Relaxed structures from a DFT study of Mo on Ga's site in Ga7AlAs8 (F-43m)

They can include metastable forms and reference structures, such as a clean host or a free molecule. Learned potentials proposed many of the starting structures, and made any amorphous part.

A periodic cell (Al4As32Ga27Mo, charge -3), relaxed in r2SCAN with forces of up to 0.17 eV/Å left:
64
Lattice="0 11.3396 0 -11.3396 0 0 0 0 11.3396" pbc="T T T"
Ga -0.053 0.019 0.049
Ga -2.814 2.778 0.044
Ga -5.676 5.664 0.005
Ga -8.513 8.493 0.002
Al -5.677 11.336 -0.001
As -9.737 4.425 1.241
As -7.084 1.399 1.425
As -4.246 4.261 1.407
As -7.056 7.117 1.42
As -1.425 7.079 1.42
As -9.911 9.925 1.409
As -4.239 9.932 1.387
As -1.317 1.518 1.536
Mo -11.151 2.997 2.675
Ga -2.804 0.034 2.78
Ga -5.66 2.838 2.829
Ga -11.334 8.508 2.828
Ga -5.643 8.53 2.827
Ga -8.558 0.028 2.891
Ga -2.815 5.625 2.888
Ga -8.462 5.701 2.863
As -4.232 1.42 4.246
As -10.072 1.468 4.199
As -1.32 4.135 4.151
As -4.262 7.094 4.249
As -7.071 9.928 4.237
As -1.421 9.932 4.245
As -7.084 4.242 4.269
As -9.928 7.083 4.264
Ga -8.559 2.778 5.639
Ga -2.806 2.887 5.633
Ga -0.051 5.62 5.648
Al -11.337 0.003 5.664
Ga -5.666 0.01 5.658
Al -5.678 5.669 5.67
Ga -8.502 8.505 5.66
Ga -2.834 8.502 5.659
As -7.072 1.431 7.079
As -1.422 1.422 7.075
As -9.91 4.26 7.085
As -4.24 4.281 7.075
As -7.09 7.086 7.088
As -1.407 7.101 7.083
As -9.906 9.935 7.072
As -4.247 9.929 7.079
Ga -8.502 0.008 8.502
Ga -2.834 0.009 8.506
Ga -11.334 2.84 8.499
Ga -5.643 2.841 8.476
Ga -8.513 5.668 8.516
Ga -2.828 5.669 8.508
Ga -11.331 8.523 8.483
Ga -5.665 8.509 8.499
As -9.929 1.402 9.925
As -4.263 1.42 9.913
As -1.426 4.246 9.929
As -7.056 4.25 9.891
As -9.937 7.106 9.903
As -4.251 7.085 9.923
As -7.091 9.919 9.922
As -1.407 9.924 9.905
Ga -8.462 2.804 11.304
Al -0.018 5.687 11.319
Ga -2.828 8.5 11.338

A periodic cell (Al4As32Ga27Mo, charge -2, atomic moments summing to 0.7 μB), relaxed in r2SCAN with forces of up to 0.13 eV/Å left:
64
Lattice="0 11.3396 0 -11.3396 0 0 0 0 11.3396" pbc="T T T"
Al -5.675 0.004 0.006
Ga -0.045 0.013 0.04
Ga -2.831 2.803 0.026
Ga -2.828 8.504 0
As -9.842 4.342 1.33
As -7.093 1.413 1.419
As -4.257 4.261 1.411
As -7.067 7.11 1.413
As -1.421 7.081 1.42
As -9.916 9.921 1.41
As -4.25 9.923 1.398
As -1.376 1.477 1.501
Ga -2.829 0.013 2.807
Ga -5.669 2.837 2.832
Mo -11.249 2.904 2.771
Ga -8.483 5.695 2.828
Ga -11.334 8.505 2.832
Ga -5.652 8.517 2.829
Ga -8.534 0.01 2.868
Ga -2.83 5.645 2.869
As -9.998 1.433 4.242
As -1.375 4.174 4.199
As -7.075 9.92 4.244
As -1.418 9.928 4.248
As -4.248 1.418 4.254
As -7.092 4.252 4.256
As -9.929 7.078 4.261
As -4.262 7.093 4.256
Ga -5.67 0.006 5.665
Ga -8.532 2.807 5.663
Ga -2.83 2.864 5.659
Ga -0.044 5.635 5.662
Al -5.677 5.665 5.668
Ga -8.508 8.505 5.661
Ga -2.833 8.508 5.663
Al -0.003 11.337 5.675
As -7.074 1.428 7.091
As -1.42 1.422 7.083
As -9.916 4.262 7.092
As -4.25 4.275 7.088
As -7.085 7.091 7.082
As -1.413 7.102 7.089
As -9.915 9.928 7.082
As -4.251 9.927 7.085
Ga -8.508 0.011 8.504
Ga -2.833 0.008 8.505
Ga -11.334 2.838 8.507
Ga -5.653 2.846 8.493
Ga -8.505 5.677 8.506
Ga -2.826 5.671 8.508
Ga -11.332 8.518 8.493
Ga -5.67 8.511 8.504
As -9.928 1.409 9.934
As -4.263 1.417 9.916
As -7.068 4.259 9.902
As -1.42 4.251 9.931
As -9.927 7.103 9.908
As -4.249 7.091 9.921
As -7.088 9.932 9.923
As -1.41 9.922 9.911
Ga -8.484 2.842 11.318
Al -11.338 5.691 11.321
Ga -5.671 5.673 11.338
Ga -8.506 8.504 11.335

A periodic cell (Al4As32Ga27Mo, atomic moments summing to 0.9 μB), relaxed in r2SCAN with forces of up to 0.12 eV/Å left:
64
Lattice="0 11.3396 0 -11.3396 0 0 0 0 11.3396" pbc="T T T"
Ga -2.829 8.507 -0.001
As -7.078 1.417 1.408
As -1.417 1.404 1.406
As -9.925 4.249 1.419
As -4.255 4.257 1.411
As -7.079 7.093 1.409
As -1.415 7.091 1.413
As -9.913 9.917 1.413
As -4.257 9.92 1.407
Ga -5.669 2.839 2.829
Mo -0.016 2.821 2.845
Ga -8.489 5.678 2.83
Ga -2.846 5.684 2.831
Ga -11.337 8.506 2.829
Ga -5.664 8.505 2.829
Ga -8.489 11.335 2.827
Ga -2.848 11.327 2.831
As -4.256 1.42 4.249
As -9.914 7.093 4.247
As -1.416 9.92 4.247
As -9.915 1.414 4.254
As -7.078 4.259 4.251
As -1.415 4.262 4.262
As -4.263 7.091 4.258
As -7.075 9.92 4.252
Ga -5.659 0 5.668
Ga -8.489 2.841 5.673
Ga -2.847 2.838 5.681
Ga -11.314 5.682 5.679
Al -5.674 5.671 5.672
Ga -8.499 8.51 5.666
Ga -2.833 8.508 5.662
Al -0.012 11.329 5.678
As -7.075 1.416 7.087
As -1.416 1.421 7.088
As -9.913 4.255 7.091
As -4.257 4.262 7.087
As -7.085 7.092 7.084
As -1.417 7.09 7.083
As -9.917 9.925 7.082
As -4.248 9.921 7.087
Ga -8.5 0.002 8.497
Ga -2.833 0.006 8.5
Ga -11.337 2.838 8.502
Ga -5.664 2.838 8.502
Ga -8.499 5.679 8.505
Ga -2.829 5.668 8.5
Ga -11.331 8.506 8.501
Ga -5.667 8.506 8.502
As -9.913 1.422 9.915
As -4.264 1.409 9.916
As -7.078 4.26 9.914
As -1.416 4.255 9.917
As -9.925 7.084 9.924
As -4.245 7.089 9.918
As -7.086 9.923 9.915
As -1.416 9.924 9.917
Ga -8.488 2.839 11.33
Ga -2.847 2.836 11.323
Ga -5.664 5.676 11.332
Al -0.009 5.673 11.334
Ga -8.499 8.502 11.329
Ga -11.314 11.328 11.325
Al -5.674 11.334 11.337

A periodic cell (Al4As32Ga27Mo, atomic moments summing to 2.4 μB), relaxed in r2SCAN with forces of up to 0.11 eV/Å left:
64
Lattice="0 11.3396 0 -11.3396 0 0 0 0 11.3396" pbc="T T T"
Ga -2.834 8.505 0
Al -5.674 11.333 0.005
As -9.848 4.329 1.335
As -7.084 1.422 1.412
As -1.434 1.399 1.439
As -4.255 4.256 1.412
As -7.071 7.104 1.406
As -1.411 7.088 1.41
As -9.916 9.917 1.414
As -4.259 9.913 1.408
Ga -8.5 0.001 2.826
Ga -5.667 2.836 2.833
Mo -11.288 2.863 2.805
Ga -8.474 5.7 2.827
Ga -2.836 5.678 2.825
Ga -5.66 8.506 2.827
Ga 0 8.506 2.832
Ga -2.856 11.317 2.838
As -7.085 4.257 4.246
As -9.917 7.09 4.247
As -9.948 1.373 4.296
As -4.256 1.414 4.254
As -1.435 4.228 4.27
As -4.259 7.081 4.26
As -7.083 9.92 4.252
As -1.421 9.915 4.252
Ga -5.669 -0.001 5.669
Ga -8.5 2.842 5.668
Ga -2.857 2.83 5.691
Ga -11.328 5.673 5.671
Al -5.674 5.663 5.675
Ga -8.503 8.506 5.67
Ga -2.838 8.503 5.665
Al -0.022 11.305 5.702
As -7.084 1.416 7.088
As -1.422 1.416 7.091
As -9.916 4.255 7.091
As -4.259 4.26 7.096
As -7.083 7.09 7.081
As -1.419 7.089 7.085
As -9.917 9.912 7.095
As -4.252 9.921 7.086
Ga -2.838 0.003 8.505
Ga -5.66 2.84 8.501
Ga -0.001 2.835 8.501
Ga -8.498 5.681 8.502
Ga -2.834 5.67 8.504
Ga -11.329 8.506 8.502
Ga -5.669 8.506 8.501
Ga -8.504 11.336 8.501
As -9.917 1.42 9.918
As -4.259 1.408 9.927
As -7.069 4.262 9.903
As -1.411 4.258 9.919
As -9.92 7.098 9.909
As -4.249 7.09 9.919
As -7.083 9.925 9.918
As -1.419 9.922 9.919
Ga -8.472 2.839 11.304
Ga -2.836 2.843 11.329
Al -11.333 5.695 11.312
Ga -5.667 5.676 11.332
Ga -8.499 8.505 11.326
Ga -11.328 11.337 11.334

A periodic cell (Al4As32Ga27Mo, charge +2, atomic moments summing to 1.1 μB), relaxed in r2SCAN with forces of up to 0.17 eV/Å left:
64
Lattice="0 11.3396 0 -11.3396 0 0 0 0 11.3396" pbc="T T T"
As -7.057 1.422 1.396
As -1.422 1.419 1.377
As -9.932 4.214 1.431
As -4.248 4.253 1.406
As -7.086 7.09 1.396
As -1.406 7.113 1.403
As -9.913 9.918 1.415
As -4.249 9.921 1.397
Ga -5.66 2.846 2.823
Ga -2.847 5.715 2.784
Ga -11.336 8.516 2.83
Ga -5.655 8.513 2.829
Ga -8.46 11.33 2.782
Ga -2.847 11.322 2.842
Mo -0.015 2.81 2.857
Ga -8.475 5.71 2.852
As -4.251 1.418 4.244
As -7.062 4.268 4.239
As -9.908 7.11 4.243
As -7.078 9.929 4.245
As -1.415 9.916 4.248
As -9.879 1.41 4.26
As -1.428 4.272 4.255
As -4.249 7.083 4.252
Ga -5.657 0.003 5.666
Ga -2.857 2.828 5.692
Ga -8.457 2.876 5.677
Ga -11.286 5.702 5.679
Al -5.664 5.686 5.675
Ga -8.487 8.516 5.666
Ga -2.831 8.51 5.664
Al -0.015 11.32 5.684
As -7.073 1.419 7.079
As -1.411 1.419 7.085
As -9.907 4.25 7.085
As -4.253 4.265 7.089
As -7.08 7.098 7.083
As -1.41 7.083 7.079
As -9.904 9.919 7.087
As -4.244 9.921 7.079
Ga -8.484 0 8.49
Ga -2.831 0.005 8.491
Ga -11.333 2.843 8.491
Ga -5.662 2.84 8.501
Ga -8.495 5.691 8.495
Ga -2.833 5.685 8.496
Ga -11.329 8.512 8.497
Ga -5.661 8.511 8.495
As -9.908 1.419 9.894
As -4.247 1.413 9.909
As -7.081 4.266 9.914
As -1.405 4.263 9.897
As -9.913 7.075 9.93
As -4.246 7.096 9.915
As -7.077 9.923 9.91
As -1.409 9.93 9.916
Ga -8.47 2.815 11.299
Ga -2.849 2.875 11.287
Ga -5.662 5.685 11.325
Al -0.028 5.693 11.322
Ga -8.499 8.522 11.319
Ga -2.828 8.514 11.323
Ga -11.286 11.326 11.303
Al -5.658 11.337 11.317

A periodic cell (Al8As64Ga55Mo, atomic moments summing to 2.4 μB), relaxed in r2SCAN:
128
Lattice="-11.3396 0 11.3396 0 11.3396 11.3396 -11.3396 11.3396 0" pbc="T T T"
As -1.411 1.408 1.392
As -4.252 4.252 1.415
As -7.074 7.077 1.424
As -9.828 9.906 1.52
Ga -11.332 14.169 2.836
Ga -11.331 8.495 2.86
As -4.248 1.418 4.25
As -7.079 4.253 4.253
As -1.415 4.252 4.253
As -9.914 7.074 4.265
As -4.248 7.078 4.251
As -12.751 9.924 4.261
As -7.055 9.911 4.282
As -9.915 12.758 4.262
Ga -8.501 2.839 5.664
Ga -11.342 5.67 5.672
Al -5.668 5.672 5.671
Ga -8.503 8.506 5.678
Al -11.338 11.347 5.674
Ga -14.171 14.176 5.673
As -7.083 1.42 7.085
As -9.92 4.255 7.08
As -4.251 4.255 7.084
As -12.759 7.088 7.088
As -7.086 7.082 7.089
As -1.42 7.086 7.084
As -15.593 9.921 7.088
As -9.926 9.925 7.086
As -4.275 9.912 7.061
As -12.757 12.758 7.09
As -7.089 12.759 7.087
As -9.923 15.596 7.092
Ga -5.664 2.839 8.503
Ga -8.503 5.669 8.503
Ga -17.014 8.507 8.507
Ga -11.336 8.503 8.505
Ga -5.674 8.507 8.504
Ga -14.175 11.341 8.506
Ga -8.503 11.336 8.505
Ga -11.342 14.177 8.508
Ga -14.172 17.006 8.505
As -9.951 1.414 9.913
As -12.756 4.255 9.921
As -7.084 4.252 9.922
As -15.592 7.088 9.919
As -9.919 7.085 9.921
As -4.25 7.089 9.918
As -18.423 9.928 9.928
As -12.756 9.922 9.922
As -7.085 9.924 9.926
As -1.472 9.97 9.856
As -15.591 12.76 9.921
As -9.921 12.757 9.922
As -4.263 12.761 9.912
As -12.752 15.597 9.928
As -7.092 15.598 9.922
As -9.925 18.444 9.928
Ga -17.005 5.669 11.337
Al -11.34 5.672 11.335
Ga -5.668 5.674 11.341
Ga -19.824 8.499 11.35
Ga -14.175 8.505 11.34
Ga -8.502 8.503 11.338
Ga -2.835 8.521 11.333
Al -17.009 11.349 11.339
Ga -11.34 11.342 11.339
Al -5.672 11.348 11.336
Ga -19.847 14.167 11.34
Ga -14.174 14.178 11.338
Ga -8.506 14.177 11.341
Al -11.34 17.023 11.339
Mo -11.309 22.59 11.362
As -9.927 4.251 12.749
As -15.594 9.928 12.748
As -9.928 15.598 12.749
As -12.754 7.087 12.753
As -7.087 7.084 12.759
As -9.921 9.922 12.754
As -4.26 9.927 12.75
As -18.423 12.758 12.76
As -12.757 12.758 12.756
As -7.089 12.757 12.755
As -15.589 15.598 12.756
As -12.751 18.445 12.752
Ga -14.17 5.67 14.17
Ga -8.508 5.661 14.17
Ga -16.996 8.506 14.174
Ga -11.34 8.505 14.173
Ga -5.668 8.505 14.172
Ga -14.175 11.338 14.173
Ga -8.504 11.34 14.174
Ga -19.785 11.35 14.235
Ga -17.01 14.18 14.173
Ga -11.336 14.177 14.171
Ga -5.671 14.175 14.17
Ga -14.172 17.022 14.169
Ga -8.503 17.002 14.173
Ga -14.172 22.664 14.172
As -9.92 7.086 15.588
As -12.753 9.925 15.59
As -7.086 9.92 15.591
As -15.593 12.76 15.587
As -9.919 12.76 15.589
As -18.423 15.598 15.592
As -12.757 15.598 15.584
As -15.594 18.428 15.591
Ga -11.334 5.673 17.008
Ga -14.174 8.506 16.999
Ga -8.507 8.505 17.009
Ga -17.006 11.345 17.011
Al -11.342 11.35 17.002
Ga -19.841 14.183 17.011
Ga -14.179 14.184 17.001
Al -17.013 17.017 17.008
Ga -14.176 19.844 17.008
Ga -17.007 22.674 17.006
As -9.927 9.928 18.413
As -12.766 12.762 18.409
As -15.598 15.599 18.419
As -18.428 18.432 18.426
Ga -11.342 8.514 19.834
Ga -14.226 11.355 19.787
Ga -17.014 14.184 19.84
Ga -11.352 14.182 19.826
Ga -19.848 17.022 19.846
Ga -14.176 17.006 19.842
Ga -19.843 22.67 19.838
Ga -14.181 14.174 22.667

A periodic cell (Al8As64Ga55Mo, charge +1, atomic moments summing to 1.7 μB), relaxed in r2SCAN:
128
Lattice="-11.3396 0 11.3396 0 11.3396 11.3396 -11.3396 11.3396 0" pbc="T T T"
As -1.423 1.428 1.422
As -4.26 4.261 1.426
As -7.082 7.083 1.424
As -9.909 9.915 1.429
As -4.259 1.426 4.258
As -7.084 4.258 4.251
As -1.427 4.261 4.26
As -9.914 7.084 4.255
As -4.255 7.088 4.253
As -12.756 9.926 4.259
As -7.081 9.914 4.257
As -9.925 12.759 4.261
Al -5.668 5.671 5.668
Ga -8.508 8.509 5.679
Al -11.339 11.341 5.676
Ga -14.171 14.171 5.681
As -7.081 1.429 7.081
As -9.909 4.26 7.079
As -4.252 4.257 7.084
As -12.757 7.09 7.086
As -7.082 7.088 7.082
As -1.424 7.083 7.081
As -15.589 9.922 7.086
As -9.924 9.927 7.09
As -4.258 9.914 7.08
As -12.752 12.755 7.089
As -7.086 12.761 7.086
As -9.918 15.593 7.086
Ga -8.506 5.684 8.506
Ga -11.338 8.508 8.504
Ga -5.679 8.509 8.508
Ga -14.172 11.341 8.504
Ga -8.504 11.342 8.504
Ga -16.995 14.172 8.506
Ga -11.336 14.175 8.504
Ga -14.169 17 8.508
As -9.915 1.429 9.913
As -12.756 4.264 9.922
As -7.079 4.26 9.91
As -15.589 7.089 9.916
As -9.926 7.092 9.925
As -4.256 7.083 9.914
As -18.416 9.924 9.919
As -12.755 9.925 9.921
As -7.09 9.927 9.923
As -1.429 9.916 9.908
As -15.587 12.754 9.925
As -9.921 12.758 9.921
As -4.262 12.759 9.924
As -12.752 15.589 9.923
As -7.086 15.593 9.918
As -9.922 18.419 9.921
Al -11.339 5.678 11.339
Ga -14.172 8.507 11.336
Ga -8.504 8.507 11.338
Al -17 11.339 11.338
Ga -11.338 11.342 11.337
Al -5.676 11.341 11.338
Ga -14.172 14.175 11.338
Ga -8.504 14.175 11.336
Ga -17.008 17.011 11.348
Al -11.338 17.002 11.337
Mo -11.338 22.673 11.339
Ga -19.819 14.2 11.361
Ga -14.196 19.823 11.363
As -9.922 4.263 12.755
As -12.753 7.093 12.753
As -7.086 7.09 12.757
As -15.585 9.926 12.753
As -9.921 9.925 12.755
As -4.259 9.926 12.756
As -18.413 12.759 12.752
As -12.755 12.758 12.755
As -7.089 12.755 12.751
As -15.59 15.593 12.758
As -9.924 15.589 12.752
As -12.755 18.417 12.753
Ga -14.171 5.683 14.17
Ga -16.999 8.509 14.168
Ga -11.336 8.507 14.172
Ga -14.172 11.343 14.172
Ga -8.504 11.341 14.172
Ga -19.818 11.369 14.198
Ga -22.656 14.201 14.197
Ga -17.007 14.181 14.179
Ga -11.338 14.175 14.172
Ga -5.681 14.171 14.17
Ga -19.837 17.011 14.178
Ga -14.179 17.009 14.179
Ga -8.508 17 14.169
Ga -17.008 19.84 14.178
Ga -11.365 19.822 14.195
Ga -14.196 22.659 14.196
As -9.917 7.09 15.589
As -12.753 9.926 15.585
As -7.086 9.922 15.589
As -15.589 12.762 15.59
As -9.925 12.754 15.587
As -18.424 15.595 15.594
As -12.757 15.593 15.589
As -15.593 18.426 15.593
Ga -14.169 8.509 16.998
Al -11.338 11.339 17
Ga -17.008 11.353 17.007
Ga -19.838 14.18 17.008
Ga -14.178 14.182 17.007
Ga -8.506 14.172 16.995
Ga -22.667 17.012 17.008
Al -17.007 17.01 17.007
Ga -11.348 17.011 17.008
Ga -19.836 19.84 17.007
Ga -14.178 19.841 17.009
Ga -17.01 22.671 17.009
As -9.92 9.924 18.417
As -12.753 12.758 18.413
As -15.594 15.595 18.423
As -18.422 18.424 18.422
Ga -14.199 11.369 19.817
Ga -17.008 14.18 19.837
Ga -11.362 14.201 19.818
Ga -19.837 17.009 19.837
Ga -14.177 17.011 19.836
Ga -22.653 19.823 19.82
Ga -17.006 19.84 19.836
Ga -19.821 22.658 19.82
Ga -14.198 14.201 22.656
Ga -17.009 17.013 22.666
Ga -19.821 19.823 22.652

A periodic cell (Al8As64Ga55Mo, charge -1), relaxed in r2SCAN:
128
Lattice="-11.3396 0 11.3396 0 11.3396 11.3396 -11.3396 11.3396 0" pbc="T T T"
Mo 0.001 -0.001 0
Ga -2.83 2.828 0.011
Ga -5.671 5.666 0.003
Ga -8.511 8.508 0.015
As -1.404 1.395 1.403
As -4.255 4.252 1.416
As -7.084 7.081 1.416
As -9.944 9.937 1.403
Ga -2.836 0.009 2.835
Ga -5.671 2.835 2.838
Ga -0.012 2.828 2.829
Ga -8.505 5.669 2.837
Ga -2.838 5.667 2.838
Ga -11.329 8.505 2.835
Ga -5.674 8.502 2.837
Ga -8.512 11.327 2.831
As -4.261 1.415 4.26
As -7.088 4.253 4.255
As -1.416 4.252 4.255
As -9.927 7.079 4.26
As -4.256 7.085 4.255
As -12.758 9.92 4.254
As -7.087 9.925 4.257
As -9.924 12.755 4.255
Ga -5.672 -0.001 5.672
Ga -8.505 2.835 5.672
Ga -2.838 2.835 5.671
Al -5.671 5.669 5.671
Ga -0.003 5.666 5.671
Ga -14.173 8.507 5.664
Ga -8.505 8.502 5.67
Ga -2.838 8.502 5.674
Al -11.341 11.337 5.662
Ga -5.671 11.336 5.671
Ga -8.51 14.169 5.665
As -7.085 1.415 7.085
As -9.926 4.251 7.089
As -4.256 4.252 7.088
As -12.76 7.085 7.087
As -7.087 7.084 7.087
As -1.416 7.081 7.085
As -15.594 9.917 7.089
As -9.926 9.922 7.085
As -4.257 9.925 7.088
As -12.756 12.753 7.084
As -7.089 12.757 7.088
As -9.921 15.59 7.09
Ga -8.509 0.009 8.509
Ga -11.334 2.829 8.512
Ga -5.672 2.835 8.505
Ga -14.175 5.664 8.508
Ga -8.505 5.668 8.505
Ga -2.838 5.669 8.505
Ga -11.337 8.5 8.503
Ga -5.671 8.502 8.505
Ga -0.015 8.509 8.511
Ga -14.178 11.342 8.504
Ga -8.505 11.334 8.504
Ga -2.831 11.328 8.512
Ga -11.346 14.174 8.505
Ga -5.666 14.169 8.51
Ga -8.512 17.016 8.512
As -9.938 1.401 9.938
As -12.762 4.255 9.921
As -7.089 4.252 9.926
As -15.596 7.086 9.922
As -9.926 7.081 9.926
As -4.261 7.079 9.926
As -18.429 9.92 9.925
As -12.76 9.919 9.922
As -7.085 9.922 9.925
As -1.404 9.937 9.944
As -15.599 12.753 9.926
As -9.924 12.756 9.923
As -4.255 12.756 9.923
As -12.758 15.595 9.926
As -7.09 15.59 9.921
As -9.926 18.428 9.926
Ga -8.512 2.829 11.333
Al -11.342 5.659 11.341
Ga -14.179 8.501 11.345
Ga -8.504 8.5 11.337
Ga -2.836 8.505 11.329
Al -17.02 11.337 11.341
Ga -11.341 11.336 11.341
Al -5.662 11.338 11.34
Ga -14.178 14.174 11.337
Ga -8.505 14.175 11.345
Ga -17.013 17.004 11.34
Al -11.342 17.017 11.341
As -9.922 4.255 12.761
As -12.757 7.081 12.756
As -7.087 7.085 12.76
As -15.598 9.922 12.758
As -9.923 9.919 12.76
As -4.254 9.92 12.758
As -18.427 12.754 12.759
As -12.759 12.755 12.759
As -7.084 12.753 12.756
As -15.593 15.59 12.762
As -9.926 15.595 12.757
As -12.758 18.426 12.757
Ga -8.509 5.664 14.174
Ga -11.346 8.5 14.179
Ga -5.664 8.507 14.172
Ga -14.179 11.334 14.178
Ga -8.504 11.342 14.178
Ga -17.018 14.169 14.173
Ga -11.338 14.174 14.178
Ga -14.171 17.015 14.171
As -9.923 7.085 15.596
As -12.758 9.922 15.598
As -7.089 9.918 15.594
As -15.595 12.757 15.594
As -9.927 12.753 15.598
As -18.427 15.592 15.595
As -12.762 15.59 15.593
As -15.595 18.423 15.595
Ga -8.51 8.507 17.019
Al -11.342 11.337 17.02
Ga -14.173 14.169 17.017
Al -17.011 17.007 17.011
Ga -11.34 17.004 17.013
As -9.925 9.92 18.428
As -12.76 12.755 18.426
As -15.596 15.591 18.427
As -18.427 18.423 18.427
Ga -17.019 19.847 19.85

A periodic cell (Al8As64Ga55Mo, atomic moments summing to 2.4 μB), relaxed in r2SCAN:
128
Lattice="-11.3396 0 11.3396 0 11.3396 11.3396 -11.3396 11.3396 0" pbc="T T T"
Mo -11.264 11.263 0.074
As -1.434 1.43 1.361
As -4.258 4.258 1.419
As -7.058 7.063 1.428
As -9.816 9.826 1.509
Ga -2.83 0.002 2.825
Ga -8.499 5.665 2.839
Ga -11.335 8.474 2.868
As -4.249 1.419 4.247
As -1.416 4.245 4.243
As -12.75 9.928 4.249
As -7.083 4.248 4.254
As -9.913 7.068 4.276
As -4.248 7.076 4.255
As -7.064 9.914 4.275
As -9.923 12.754 4.252
Ga -5.668 0 5.667
Ga -11.342 5.666 5.674
Al -5.667 5.663 5.67
Ga -14.172 8.512 5.663
Ga -8.501 8.5 5.682
Al -11.335 11.338 5.671
Ga -14.17 14.171 5.67
As -7.089 1.418 7.086
As -9.922 4.258 7.079
As -4.25 4.251 7.086
As -12.758 7.091 7.083
As -7.082 7.077 7.089
As -1.418 7.09 7.083
As -15.59 9.925 7.087
As -9.922 9.922 7.09
As -4.262 9.919 7.075
As -12.75 12.756 7.086
As -7.092 12.764 7.083
As -9.922 15.599 7.088
Ga -8.51 0.004 8.509
Ga -14.177 5.676 8.501
Ga -8.509 5.669 8.504
Ga -2.833 5.67 8.504
Ga -17.012 8.512 8.505
Ga -11.338 8.502 8.505
Ga -5.677 8.505 8.502
Ga -14.173 11.345 8.505
Ga -8.504 11.342 8.504
Ga -17.008 14.173 8.505
Ga -11.341 14.18 8.505
As -9.97 1.429 9.911
As -7.093 4.248 9.92
As -12.762 4.26 9.916
As -15.594 7.091 9.921
As -9.925 7.083 9.923
As -4.253 7.091 9.919
As -18.427 9.927 9.927
As -12.757 9.923 9.922
As -7.089 9.924 9.922
As -1.44 9.977 9.906
As -15.592 12.759 9.925
As -9.922 12.762 9.923
As -4.269 12.766 9.912
As -12.753 15.6 9.925
As -7.094 15.605 9.919
As -9.927 18.439 9.929
Ga -8.514 2.826 11.339
Ga -17.001 5.664 11.337
Al -11.341 5.664 11.334
Ga -5.673 5.669 11.336
Ga -19.799 8.465 11.339
Ga -14.173 8.503 11.34
Ga -8.507 8.504 11.335
Ga -2.834 8.516 11.334
Al -17.005 11.339 11.34
Ga -11.34 11.342 11.338
Al -5.671 11.342 11.333
Ga -14.173 14.181 11.336
Ga -8.504 14.182 11.34
Al -11.336 17.016 11.34
As -12.753 7.082 12.75
As -12.747 18.439 12.749
As -9.923 4.252 12.753
As -7.088 7.088 12.755
As -15.591 9.922 12.756
As -9.922 9.924 12.754
As -4.256 9.928 12.753
As -18.425 12.754 12.753
As -12.756 12.763 12.755
As -7.086 12.759 12.75
As -15.59 15.601 12.756
As -9.921 15.6 12.756
Ga -11.337 2.822 14.159
Ga -14.172 5.669 14.168
Ga -8.507 5.668 14.172
Ga -16.997 8.5 14.178
Ga -11.344 8.505 14.168
Ga -5.668 8.508 14.172
Ga -19.804 11.344 14.211
Ga -14.174 11.341 14.171
Ga -8.505 11.347 14.17
Ga -17.012 14.181 14.167
Ga -11.337 14.182 14.172
Ga -5.671 14.175 14.17
Ga -14.17 17.027 14.165
As -9.924 7.091 15.589
As -12.756 9.926 15.589
As -7.09 9.926 15.589
As -15.593 12.764 15.586
As -9.925 12.761 15.59
As -18.425 15.598 15.591
As -12.758 15.604 15.584
As -15.593 18.431 15.592
Ga -11.338 5.668 17.003
Ga -14.175 8.505 16.999
Ga -8.507 8.508 17.011
Ga -17.005 11.349 17.011
Al -11.342 11.343 17.004
Ga -19.849 14.182 17.005
Ga -14.177 14.187 17
Ga -8.506 14.176 17.006
Al -17.01 17.014 17.007
As -9.926 9.93 18.425
As -12.762 12.764 18.411
As -15.594 15.601 18.423
As -18.424 18.432 18.425
Ga -11.346 8.518 19.848
Ga -14.203 11.36 19.815
Ga -17.019 14.188 19.839
Ga -11.356 14.193 19.824
Ga -19.852 17.027 19.845
Ga -14.2 14.196 22.659

A periodic cell (Al4As32Ga27Mo, net moment 3 μB), relaxed in HSE06:
64
Lattice="0 11.3396 0 -11.3396 0 0 0 0 11.3396" pbc="T T T"
Al -0.011 5.661 0.006
Ga -2.86 8.479 0.006
Al -5.678 11.33 0.006
As -7.094 1.417 1.409
As -1.441 1.378 1.436
As -9.923 4.246 1.409
As -4.253 4.249 1.413
As -7.092 7.087 1.413
As -1.421 7.082 1.418
As -9.961 9.899 1.437
As -4.257 9.918 1.418
Ga -8.514 0.006 2.829
Ga -11.334 2.826 2.829
Ga -5.674 2.829 2.83
Ga -8.51 5.665 2.83
Ga -2.838 5.668 2.834
Ga -5.671 8.502 2.834
Ga -0.01 8.478 2.858
Ga -2.862 11.331 2.857
As -1.417 4.248 4.249
As -7.088 4.252 4.247
As -7.092 9.922 4.249
As -9.934 1.405 4.258
As -4.267 1.419 4.262
As -9.921 7.073 4.261
As -4.26 7.08 4.256
As -1.423 9.918 4.253
Ga -5.671 0.004 5.668
Ga -8.508 2.832 5.659
Ga -2.836 2.829 5.669
Ga -11.336 5.669 5.668
Al -5.676 5.663 5.671
Ga -8.511 8.504 5.67
Ga -2.838 8.502 5.668
Al -0.011 11.329 5.673
As -7.073 1.427 7.069
As -1.412 1.418 7.088
As -9.912 4.268 7.069
As -4.251 4.251 7.083
As -7.088 7.088 7.083
As -1.418 7.086 7.089
As -9.922 9.928 7.088
As -4.253 9.921 7.088
Ga -8.478 0.01 8.474
Ga -2.832 0.006 8.509
Ga -5.663 2.832 8.504
Ga -11.329 2.861 8.474
Ga -8.508 5.678 8.504
Ga -2.837 5.665 8.507
Ga -11.334 8.508 8.509
Ga -5.675 8.503 8.507
As -9.853 1.487 9.847
As -4.261 1.405 9.93
As -1.413 4.247 9.918
As -7.074 4.266 9.908
As -9.935 7.078 9.93
As -4.266 7.074 9.918
As -7.093 9.927 9.918
As -1.44 9.9 9.956
Mo -11.305 0.035 11.301
Ga -2.833 2.826 11.33
Ga -8.48 2.86 11.325
Ga -5.672 5.668 11.331
Ga -8.514 8.507 11.329
